Calculated properties

[DD-RSH-CAM] C16H15 (P-1), at 1 GPa: theoretical bandgap energy = 2.29 eV